First-principles data

## Ni4RhGa5 [P4/mmm]
r²SCAN results
Ni 3d PDOS at EF (states/eV/Ni atom): 0.49
Rh 4d PDOS at EF (states/eV/Rh atom): 0.39
Ga 4s PDOS at EF (states/eV/Ga atom): 0.044
Ga 4p PDOS at EF (states/eV/Ga atom): 0.21

## Tl₃Ac₂BiS₆ [C2/m, #12]
r2SCAN+rVV10 results
average volume per atom: 29 Å³/atom

## La₂PtSn [Amm2, #38]
r²SCAN results
450 nm reflectance: 44 %
550 nm reflectance: 46 %
633 nm reflectance: 54 %
650 nm reflectance: 55 %

## BaCrSe₂ [P4/nmm, #129]
r2SCAN+rVV10 results
avg. Bader charge (Ba): 1.47 e
avg. Bader charge (Cr): 1.01 e
avg. Bader charge (Se): -1.24 e

## MnCuZnGa [Pmmm, #47]
r²SCAN results
net magnetic moment μ: 0.0 μB per atom

## HfP2S6 [P42/m]
r²SCAN results
DOS effective mass md* of the conduction band: 0.85 mₑ
conduction band effective density of states Nc at 300 K: 2e+19 cm⁻³
energy separation to the next conduction band: 0.56 eV
hole effective mass mh*: 0.93 mₑ
valence-band density-of-states effective mass: 3.2 mₑ
VB effective density of states at 300 K: 1.4e+20 cm⁻³

## MoNi15Al4 [P4/mmm]
r²SCAN results
ρ × λ (worst axis): 76.5 ×10⁻¹⁶ Ω m²
transport spin polarization Pt: 14 %

## Sb2S [P-3m1]
r2SCAN+rVV10 results
Sb 5s electron count per atom (filled states): 1.8
mean energy of the filled antimony 5s states measured from the Fermi level: -9.17 eV
Sb 5p electron count per atom (filled states): 2.9
mean energy of the filled antimony 5p states measured from the Fermi level: -3.76 eV
S 3p electron count per atom (filled states): 4.6
mean energy of the filled sulfur 3p states measured from the Fermi level: -3.88 eV